First-principles data

AuInS2 (R-3m), T/K = 300 | r2SCAN | median speed (heat carriers along the best direction): 2.2 km/s | median lifetime (heat carriers along the best direction): 43 ps
GaCrSe3 (Pnma), T/K = 600 | r2SCAN | median speed (heat carriers along the best direction): 1.7 km/s | median lifetime (heat carriers along the best direction): 12 ps
SrCuCrS3 (P21/m), at 600 K | r2SCAN | median speed (heat carriers along the best direction): 2.0 km/s | median lifetime (heat carriers along the best direction): 3.5 ps
Na2BeB2O5 (C2/c), at 300 K | r2SCAN | median speed (heat carriers along the worst direction): 1.8 km/s | median lifetime (heat carriers along the worst direction): 3.2 ps
KLaS2 (R-3m), at 300 K | r2SCAN+rVV10 | median speed (heat carriers along the worst direction): 1.6 km/s | median lifetime (heat carriers along the worst direction): 23 ps
CaSbAsO6 (P-31c), at 300 K | r2SCAN | median speed (heat carriers along the worst direction): 1.9 km/s | median lifetime (heat carriers along the worst direction): 15 ps
ScSe2 (C2/m), T/K = 600 | r2SCAN | median speed (heat carriers along the best direction): 1.8 km/s | median lifetime (heat carriers along the best direction): 4.9 ps
KCu2VS4 (Ama2), T/K = 300 | r2SCAN | median speed (heat carriers along the best direction): 1.4 km/s | median lifetime (heat carriers along the best direction): 1.5 ps
RhTeCl (C2/m), at 300 K | r2SCAN+rVV10 | median speed (heat carriers along the best direction): 1.8 km/s | median lifetime (heat carriers along the best direction): 16 ps
Ga3AsSe3 (Cm), T/K = 600 | r2SCAN+rVV10 | median speed (heat carriers along the worst direction): 1.4 km/s | median lifetime (heat carriers along the worst direction): 17 ps
RhSeF (P3m1), T/K = 600 | r2SCAN+rVV10 | median speed (heat carriers along the worst direction): 1.2 km/s | median lifetime (heat carriers along the worst direction): 16 ps
LiNbO2 (P63/mmc), at 600 K | r2SCAN | median speed (heat carriers along the best direction): 3.8 km/s | median lifetime (heat carriers along the best direction): 1.8 ps